Mg4La2PtCu [Amm2] by DFT-r2SCAN => density of states within about 0.4 eV of the Fermi level 0.559 states/eV per atom
Sc3SiC [Pm-3m] by HISS => density of states within about 0.4 eV of the Fermi level 0.378 states/eV per atom
Ba4Ge2O [P2_1/m], Pb_Ge center (site 1 of 2), 1 in 8 by WC => density of states within about 0.4 eV of the Fermi level 0.344 states/eV per atom
Cu3Au-type TiPt3, Lu_Ti center, 1 in 8 by WC (remark: doubtful) => density of states within about 0.4 eV of the Fermi level 0.542 states/eV per atom
Cu2Au2In5Sn3 [Fmm2] by DFT (LDA) => density of states within about 0.4 eV of the Fermi level 0.343 states/eV per atom
Ni3Ge [P6_3/mmc], neutral Ni_Ge center, 24-atom cell by r²SCAN+rVV10 => density of states within about 0.4 eV of the Fermi level 1.012 states/eV per atom, spin polarisation near the Fermi level -30.15 %, largest spin moment on one atom 0.750 μB
Rh2ZnSn4 [R-3m], Ga_Zn center, 1 in 4 by DFT-HSE06 => density of states within about 0.4 eV of the Fermi level 0.337 states/eV per atom
YPdZnGe2 [I-4m2], Li_Pd center, 1 in 5 by DFT (LDA) => density of states within about 0.4 eV of the Fermi level 0.252 states/eV per atom
Sc5FeZn4 [P4/mmm] by DFT (LDA) => density of states within about 0.4 eV of the Fermi level 0.888 states/eV per atom
CaCu2As2 [Cmme], Co substituting for Cu (5-fold site), 1 in 12 by DFT-HSE06 => density of states within about 0.4 eV of the Fermi level 0.240 states/eV per atom
LaPt4Zn [F-43m] by GAM => density of states within about 0.4 eV of the Fermi level 0.443 states/eV per atom
NpNi2Si2 [I4/mmm], neutral V_Si center, 40-atom cell by PBEsol+SOC (remark: doubtful: the run may have ended in a false, metastable or unconverged electronic or spin state) => density of states within about 0.4 eV of the Fermi level 1.555 states/eV per atom, net spin moment of the cell 24.06 μB, largest spin moment on one atom 2.883 μB, largest orbital moment on one atom, in size 2.956 μB
YPtSi [Pnma], Lu_Y center, 1 in 8 by DFT-PBEsol => density of states within about 0.4 eV of the Fermi level 0.406 states/eV per atom
ZrNbSb [I4/mmm] by DFT-HSE06 => density of states within about 0.4 eV of the Fermi level 0.400 states/eV per atom
4H-Ag [P63/mmc], Ga substituting for Ag (site 2 of 2), 25% Ga by DFT-HSE06 => density of states within about 0.4 eV of the Fermi level 0.224 states/eV per atom
HfTiMnRu [F-43m] by WC => density of states within about 0.4 eV of the Fermi level 0.849 states/eV per atom, spin polarisation near the Fermi level -21.78 %, largest spin moment on one atom 0.405 μB, magnetocrystalline anisotropy (positive for an easy axis) 0.000 meV/atom, magnetocrystalline anisotropy per volume (positive for an easy axis) 0.000 MJ/m³, orbital moment of the most magnetic element 0.019 μB
TaSn2S2Se4 [P3m1], neutral Se_S center (next to 3 Sn), 36-atom cell by rVV10 => density of states within about 0.4 eV of the Fermi level 0.308 states/eV per atom
A15 Mo3Ir, Li_Ir center, 1 in 8 by vdW-DF => density of states within about 0.4 eV of the Fermi level 1.027 states/eV per atom
Ti15VMo8Co8 [F-43m] by DFT-PBEsol => density of states within about 0.4 eV of the Fermi level 0.873 states/eV per atom
Rh2Co5RuNi4 [Cm] by HSEsol => density of states within about 0.4 eV of the Fermi level 0.405 states/eV per atom, spin polarisation near the Fermi level -42.92 %, largest spin moment on one atom 2.218 μB
ScPd [Pm-3m], neutral Pd vacancy, 32-atom cell by DFT-r2SCAN => density of states within about 0.4 eV of the Fermi level 0.662 states/eV per atom
auricupride (AuCu3), Rh_Cu center, 16.7% Rh by DFT-r2SCAN => density of states within about 0.4 eV of the Fermi level 0.422 states/eV per atom
La8Ir3RhAu3 [R-3m], neutral V_La center (6-fold site), 30-atom cell by DFT-PBEsol => density of states within about 0.4 eV of the Fermi level 0.586 states/eV per atom
B2 TiCo [Pm-3m] by DFT-r2SCAN => density of states within about 0.4 eV of the Fermi level 0.641 states/eV per atom, spin polarisation near the Fermi level 63.45 %, largest spin moment on one atom 1.389 μB